First-principles data

Ge1 Hg1 Se4 Tl2 in I-42m, #121 by r2SCAN+rVV10 shifted to the HSE06 gap => refractive index for 589 nm light polarised normal to the c axis 3.84, refractive index at 589 nm for light polarized along c 3.79
Ag1 F5 In1 in Immm, #71 by r²SCAN => mean atomic volume 16.0 Å³/atom
Ce7 Pt3 in P63mc, #186 by r²SCAN => mean atomic volume 28.5 Å³/atom
Al1 Bi1 Mg14 in Amm2, #38 by r²SCAN => plasma frequency 5.03 eV, Fermi-surface rms average of vF 7.81 ×10⁵ m/s, bulk resistivity × electron mean free path 16.0 ×10⁻¹⁶ Ω m², minimum unscreened plasma frequency 4.92 eV, largest intraband plasma frequency 5.12 eV, resistivity–mean free path product along the best axis 15.5 ×10⁻¹⁶ Ω m²